DFT results

TASK predicts that a near-interface O vacancy complexed with 2 F atoms at o-HfO2(100)/a-SiO2 (0.7 Å into the orthorhombic HfO2 from interface 1) (remark: one site in one model; a metastable level in HSE06; the same calculation in HSE06 missed its lab check) has a (-1/-2) charge transition level above the VBM of orthorhombic HfO2 of 5.09 eV.
LAK on r²SCAN geometries predicts that an O atom (neighbours Ga at 1.83 Å (which has 4 O), Ga at 1.95 Å (5 O), In at 2.07 Å (4 O); 2.74 Å from the defect) at an O vacancy (charge +2; the missing O was bonded to 1 In and 2 Ga; nearest metals Ga at 2.2 Å, Ga at 2.4 Å, Ga at 2.8 Å, Ga at 2.8 Å and In at 2.9 Å) in amorphous In-Ga oxide (In:Ga = 1:5) (remark: such values missed their lab check; a learned potential made the glass) has a nuclear quadrupole coupling constant C_Q of ¹⁷O of 5.61 MHz and an asymmetry parameter η of the electric field gradient tensor of 0.43.
PBEsol ΔSCF on r²SCAN+rVV10 geometries gives a C atom (in C4F3; bonded to F and C, and to Al of the surface) of reacted hexafluorobutadiene (split into 3 × F (on Al) and C4F3 (on Al and N)) on clean AlN(10-10) (coverage 1.08 per nm²) (remark: its lab check passed, but had no case like this; other products may be lower) an E_B(C 1s) (adsorbate-free surface E_vac = 0, calibrated to one experimental line) of 290.40 eV.
r²SCAN+rVV10//rev-vdW-DF2 predicts that RuCl2(CO)3 adsorbed on Ru/Si-terminated CsCl-type RuSi(110) precovered with 4.1 I per nm² (0.97 nm² cell) (remark: the same calculation in rev-vdW-DF2 missed its lab check on clean surfaces) has a ΔE_ads (negative for stable adsorption) of -1.96 eV.
r²SCAN with semicore states predicts that an In atom (bonded to 5 O at 2.02 to 2.22 Å) in amorphous In-Zn oxide (In:Zn = 2:1) (defect-free, quenched sample 4) (remark: such values missed their lab check, which had only other elements; a learned potential made the glass) has a ¹¹⁵In NMR quadrupolar coupling parameter C_Q of -226 MHz.
transition-state theory with Eckart tunneling on PBE0-D3(BJ)//ωB97X-D3(BJ) gives the oxygen-transfer redox reaction IrCl(CO)3(g) + N2O(g) → IrOCl(CO)3(g) + N2(g) (remark: the same calculation in ωB97M-V missed its lab check on rates; part of the path wasn't followed, so the barrier may be higher; a far lower saddle may exist) a log₁₀ of the second-order rate constant (cm³ molecule⁻¹ s⁻¹) in the infinite-pressure limit at 100 °C of -42.4, a log₁₀ of the second-order rate constant (cm³ molecule⁻¹ s⁻¹) in the infinite-pressure limit at 200 °C of -36.2, a log₁₀ of the second-order rate constant (cm³ molecule⁻¹ s⁻¹) in the infinite-pressure limit at 300 °C of -32.0 and a log₁₀ of the second-order rate constant (cm³ molecule⁻¹ s⁻¹) in the infinite-pressure limit at 400 °C of -29.1.
DD-PBE0 on r²SCAN geometries predicts that an Ir atom dissolved interstitially in amorphous Na2Si2O5 (charge +3, Fermi level at mid-gap, mean over cells' lowest sites) (remark: not checked against measurements; a learned potential made the glass) has a solution energy relative to a free iridium atom of -3.08 eV.
PBEsol ΔSCF on r²SCAN+rVV10 geometries gives an F atom (bonded to 3 In of the surface) of reacted MoF6 (split into F5MoO (with O from the slab, on In) and F (on In)) on bare (111) surface of cubic bixbyite In2O3 (coverage 0.56 per nm²) (remark: not checked against measurements; other products may be lower) a F 1s core-electron binding energy shift (ΔCEBE) relative to F bound to Mo in an isolated MoF6 molecule of -3.51 eV.
B3LYP-D4/C-PCM with no outer waters gives aqueous [Ce(C5HF6O2)(H2O)6]²⁺ (square antiprismatic, doublet, ligand bound by 2 carbonyl O; ligand, in any protonation state: hexafluoroacetylacetonate) a shortest bond length from Ce to the ligand's carbonyl O of 2.471 Å, a longest bond length from Ce to the ligand's carbonyl O of 2.478 Å, a shortest bond distance between cerium and an aqua ligand of 2.561 Å and a largest Ce–O_w bond distance of 2.590 Å.
HSE06 on r²SCAN+rVV10 geometries gives vacancy-compensated N-doped tetragonal Hf0.5Zr0.5O2 (P42/nmc), with N on 3.12% of anion sites and vacancies on 1.56% of O sites (clamped to the polar phase's (001) plane at -2% biaxial strain, in its own lowest orientation, one quasi-random Hf16Zr16O61N2 cell) (remark: the same calculation in r2SCAN+rVV10 missed its lab check) a film energy relative to the polar orthorhombic phase (Pca2_1) film of 22.7 meV per formula unit.
r²SCAN+rVV10 gives antipolar o-ZrO2 (Pbca) with 6.25% Ba cation substitution compensated by 3.12% vacancies on the O sublattice (clamped to the polar phase's (111) plane at -2% biaxial strain, in its own lowest orientation, one quasi-random Zr30Ba2O62 cell) (remark: not checked against measurements) a film energy relative to the polar orthorhombic phase (Pca2_1) film of -34.4 meV per formula unit.
r²SCAN+rVV10 gives the band of the skeletal bend at Mo bonded to four F and three O (mixed with the Mo-F stretch of F bonded to Hf and Mo; skeletal bend at Hf bonded to two F and six O; one mode per cell) at the reacting site after the step O-MoF5* + H2O → O-MoF4(OH)* + HF (earlier: MoF6 binds at O-H and loses F as HF) on hydroxylated monoclinic HfO2(-111), with 2.3 terminal OH and 2.3 bridging OH per nm² (1.3 nm² cell) (remark: such values missed their lab check in r2SCAN+rVV10; other bonds also changed, which the equation doesn't show; the product may have lower forms; less sure, as it couples to atoms that were held) a harmonic frequency of 358 cm⁻¹ and a harmonic frequency with H replaced by D of 356 cm⁻¹.
PBE0-D3(BJ)/SMD//B3LYP-D4 gives the cleavage of the Si–Br bond in the Si(SiH3)3–Br cluster model of halogen-etched silicon by OH⁻ in aqueous solution (3 further explicit waters, etchant at 1 mol/L, direct path with no adduct) (remark: this method missed its lab check; rough, as its top isn't a saddle) an activation free energy at 25 °C (largest rise from the reactants or any earlier minimum) of 34.9 kJ/mol and a log10 of the reaction rate per bond in 1/s from the Eyring equation at 25 °C with 1 M etchant of 6.7.
HSE06 ΔSCF on r²SCAN+rVV10 geometries gives an F atom (in a molecule with no bond to the surface; bonded to C; one of 3 alike) of intact adsorbed CF3COOH on Si(100)-(2×1), with one OH and one H on each dimer, and every OH on the same side of the row (coverage 0.85 per nm²) (remark: the surface is metastable, as it has a lower form; at best metastable, as a reacted form is lower) an E_B(F 1s) (adsorbate-free surface E_vac = 0, calibrated to one experimental line) of 693.21 eV.
rev-vdW-DF2 predicts that an ordered monolayer of C6H6O (R-OH → RO* + ½ H2, R = phenyl) on bare Mo(110) (4.77 molecules per nm², 2 per cell) (remark: this kind of calculation missed its lab check) has a monolayer thickness (top atom of the uncoated surface to top atom of the molecules, excluding H) of 5.6 Å.
HSE06 predicts that Zn on Zr's site in monoclinic ZrO2 in P21/c (net spin 0 μB at charge 0 and 1 μB at charge -1) (remark: one charge is never the lowest (negative U); one vibration describes it poorly; from an extrapolated curve; such values missed their lab check) has a Huang–Rhys factor in charge state 0, starting from the geometry of charge state -1 of 39 and a Huang–Rhys factor in charge state -1, starting from the geometry of charge state 0 of 140.
HSE06 on r²SCAN geometries gives an O atom (bonded to 2 Ga and 1 Zn; 3.11 Å from the defect) at an O vacancy with one H 3.5 Å away (charge -1; as H on metal; the missing O was bonded to 1 In and 2 Ga; the metals nearest to the vacant site are In at 1.5 Å, Ga at 1.7 Å, In at 2.6 Å, Ga at 2.9 Å and Ga at 3.2 Å) in In-Ga-Zn oxide (amorphous, 1:2:1 metal atomic ratio) (remark: such values missed their lab check; a learned potential made the glass; metals trap two of the electrons, and in HSE06 such forms are almost never as stable as charge +1) a nuclear quadrupole coupling constant C_Q of ¹⁷O of 4.29 MHz.
r²SCAN+rVV10 predicts that a top Zr atom (originally bonded to 6 F; already out on the surface, 6.4 Å from its lattice site) carrying 4 HCOO (the surface has 4 F fewer) on fluorinated monoclinic ZrO2(-111), with 18.0 F per nm² (in a rebuilt form of the surface, 1.33 nm² cell) (remark: the surface has many rebuilt forms, and lower ones may exist; the surface is metastable, as it has a lower form) has a QTAIM charge of the Zr atom of 2.81 e, a Σq_Bader over the ligands of -2.70 e, an outward displacement of the Zr atom of 0.36 Å, a minimum bond length of the Zr atom to the surface of 2.14 Å and a number of remaining Zr–surface bonds of 1.
ωB97M-V//ωB97X-D3(BJ) gives the reaction Fe(C6H6)(C4H6)(g) → Fe(C4H6)(g) + C6H6(g) (ligand: butadiene) (remark: not checked against measurements; the double hybrid and the other functionals disagree) a BDE at 0 K of 1.65 eV.
HSE06 predicts that fluorine substituting for oxygen in amorphous indium gallium zinc oxide (In:Ga:Zn = 1:1:4) (at an O site originally bonded to Ga at 1.84 Å, Ga at 1.88 Å, Zn at 2.02 Å, Zn at 2.25 Å) (remark: a learned potential made the glass; not checked against measurements; one site in one model; includes a lasting rearrangement of the glass) has a Fermi level, counted upwards from the conduction band minimum, at which the ion takes two electrons and parts into a neutral O vacancy and a distant ion (charge +1) of 0.63 eV.
PBEsol + Kubo-Greenwood predicts that indium atoms randomly occupying aluminum lattice sites in NiAl in Pm-3m (25.0 per 100 lattice sites, or 50% of the Al sites, atoms at rest, averaged over directions) (remark: over 15% unsure, as the sampled cells differ; the extrapolation to zero broadening is over 20% unsure) has a residual resistivity ρ_0 of 7.3 uOhm cm and a residual resistivity per unit defect concentration of 0.29 μΩ cm per % of sites.
optB88-vdW//rev-vdW-DF2 predicts that the elementary step CH3CH(CH3)NCC* → CH3CH(CH3)N* + C2* on CoSi2(110) with mixed Co/Si termination (remark: the same calculation in rev-vdW-DF2 missed its lab check) has an intrinsic activation energy of the surface step, from the adsorbed reactant of 0.61 eV.
RPBE//rev-vdW-DF2 predicts that the reaction Mo(PF3)6(gas) + 2 SiH2I2(gas) ⟶ MoSi2(solid) + 6 PF3(gas) + 4 HI(gas) (remark: this method missed its lab check, putting depositions too far uphill) has a reaction free energy at 200 °C with each gas at 1 bar of -2.74 eV, a reaction free energy at 300 °C with each gas at 1 bar of -3.79 eV and a reaction free energy at 400 °C with each gas at 1 bar of -4.83 eV.
r2SCAN gives Hf diffusion via vacancies in TaN in P-6m2 (on Ta's site, paired with a vacancy of Ta) (remark: not checked against measurements) an impurity–vacancy binding energy (positive if attractive) of 0.33 eV.
r²SCAN+rVV10 gives a bilayer of α-In2Se3-type Al2Te3 (fourfold side up) on α-In2Se3-type Al2Te3 (fourfold side down) with its upper layer shifted 1/6 of the cell's long diagonal from AbBcA AcBbA stacking (sites lettered from the bottom, anions in capitals, AbBcA BaCcB is at 1/3) (remark: not checked against measurements) a ΔE vs. AbBcA BaCcB stacking of 51.43 meV per unit cell, a vertical separation between the closest atomic planes of neighboring layers of 3.870 Å and an electrostatic potential jump from the vacuum below to the vacuum above of 18.3 mV.
ωB97M-V/SMD//B3LYP-D4 predicts that NH2O⁻ attack on a GeH(SiH3)(OH)-SiH3 cluster representing SiGe with Ge–Si bond rupture in aqueous medium (3 further explicit waters, etchant at 1 mol/L, direct path with no adduct) (remark: this method missed its lab check) has an electronic energy of the reactant complex relative to the isolated reactants of -54.0 kJ/mol, an electronic energy of intermediate IM (target bond cleaved, entering group bonded to the central atom) measured from the separated-reactant limit of 9.9 kJ/mol, an electronic energy of TS2 (H transfer) relative to the separated reactants of 36.3 kJ/mol and an electronic energy of the product complex relative to the isolated reactants of -59.9 kJ/mol.
r2SCAN predicts that a Ga atom (bonded to 4 O; 3.89 Å from the defect) at an O vacancy holding one H (charge +1; as H on metal; the missing O was bonded to 2 Ga; nearest metals Ga at 1.8 Å, Ga at 2.4 Å, Zn at 2.7 Å, Ga at 2.9 Å and Zn at 3.0 Å) in amorphous In-Ga-Zn oxide (In:Ga:Zn = 1:4:1) (remark: such values missed their lab check; a learned potential made the glass) has a NQCC C_Q for Ga-71 of 9.5 MHz and an asymmetry parameter η of the electric field gradient tensor of 0.70.
LAK on r²SCAN geometries predicts that an O atom (bonded to 2 In and 1 Zn; to 3 In and 1 Zn without the defect; 2.89 Å from the defect) at an O vacancy holding one H (charge -1; as H on metal; the missing O was bonded to 1 In and 2 Zn; nearest metals Zn at 1.9 Å, Zn at 2.0 Å, In at 2.4 Å, In at 2.7 Å and Zn at 2.8 Å) in In-Ga-Zn oxide (amorphous, 5:1:6 metal atomic ratio) (remark: such values missed their lab check; a learned potential made the glass; metals trap two of the electrons, and in HSE06 such forms are almost never as stable as charge +1) has a nuclear quadrupole coupling constant C_Q of ¹⁷O of 1.90 MHz.
DD-PBE0 on HSE06 geometries predicts that an In–Be defect pair (In(Ga)–Be(Ga)) in beta-Ga2O3 in C2/m (charge +1, spin 1, on the Ga site with 4 O at a mean 1.84 Å and the Ga site with 6 O at a mean 2.00 Å, about C1 symmetry, nucleus: Ga with 6 O at 1.91 to 2.11 Å, 4.19 Å from the atom with the most spin) has a spin density integrated over the atom's Voronoi cell of -0.005 electrons.
harmonic transition-state theory on rev-vdW-DF2 gives the reaction Rh(MeCp)(chd)* → Rh(MeCp)* + chd* on Rh(211) precovered with 7.3 CO per nm² (1.78 nm² cell, chd: 1,3-cyclohexadiene) (remark: this method missed its lab check on clean surfaces' barriers; the saddle has no imaginary mode on a rigid slab; the layer rearranges into a higher form than its reference, and a lower one may exist; the saddle is mainly another motion than the bond's breaking; may be too fast, as any rise to the separated fragments isn't counted) a log10 k_fwd (s⁻¹) at 200 °C of -3.7, a log10 k_fwd (s⁻¹) at 300 °C of -0.9, a log10 k_fwd (s⁻¹) at 400 °C of 1.1 and a log10(s_r) at 300 °C, with s_r the reactive sticking coefficient without blocking by the layer of -0.1.
LAK on r²SCAN geometries predicts that an O atom (neighbours Ga at 1.82 Å (which has 4 O), Ga at 1.85 Å (3 O), Ga at 1.86 Å (5 O); 2.46 Å from the defect) at an O vacancy holding one H (charge -1; as H on metal; the missing O was bonded to 3 Ga; nearest metals Ga at 1.5 Å, Ga at 1.5 Å, Ga at 1.8 Å, Ga at 3.3 Å and Ga at 3.5 Å) in non-crystalline Ga-Zn oxide of metal composition Ga:Zn = 5:1 (remark: such values missed their lab check; a learned potential made the glass; metals trap two of the electrons; the sign means little, as η is near 1) has a nuclear quadrupole coupling constant C_Q of ¹⁷O of 4.30 MHz and an asymmetry parameter η of the electric field gradient tensor of 0.97.
DD-PBE0 on HSE06 geometries gives Zn on Al's site next to Zr on Al's site in α-Al2O3 in R-3c (charge +1, spin 1/2, about C1 symmetry, nucleus: Al with 6 O at 1.85 to 2.02 Å, 2.02 Å from the atom with the most spin) a ²⁷Al quadrupolar coupling constant of 4.24 MHz and a spin density integrated over the atom's Voronoi cell of -0.005 electrons.